DFT results

## orthorhombic KHS in #63, antimony substituting for sulfur, 1 out of 8
HSE06 results
lattice constant a: 4.728 Å
lattice constant b: 7.245 Å
lattice constant c: 8.639 Å
mean distance from the doped site to its nearest neighbour: 1.726 Å
change in volume per atom: 5.909 %

## ferroelectric RbH₂PO₄, sulfur substituting for oxygen (next to 1 H and 1 P), 1 out of 16
r²SCAN results
lattice constant a: 11.34 Å
lattice constant b: 10.58 Å
lattice constant c: 7.427 Å
change in volume per atom: 4.707 %

## Ca3Zn2Ga in P-3m1
PBEsol results
lattice constant a: 5.106 Å
lattice constant c: 12.55 Å
density: 3.759 g/cm³
mean distance to the nearest neighbour: 3.110 Å
shortest distance between two atoms: 3.099 Å

## tetragonal PtCo₄Mn₃ in #115
PBEsol results
remark: doubtful
lattice constant a: 3.577 Å
lattice constant c: 7.076 Å

## monoclinic Y₂BaSe₃ in #12
r²SCAN results
lattice constant a: 7.294 Å
lattice constant b: 4.201 Å
lattice constant c: 10.66 Å
density: 5.615 g/cm³
mean distance to the nearest neighbour: 2.960 Å
mean distance from Se to its 6 nearest neighbours: 3.015 Å

## rhombohedral CoY₇I₁₂ in #148
r²SCAN results
lattice constant a: 15.53 Å
lattice constant c: 10.87 Å

## rhombohedral PbRu₁₇B₁₈ in #160
r²SCAN results
lattice constant a: 8.736 Å
lattice constant c: 16.97 Å

## trigonal Mo₃TiN₄ in #156
r²SCAN results
lattice constant a: 2.848 Å
lattice constant c: 22.54 Å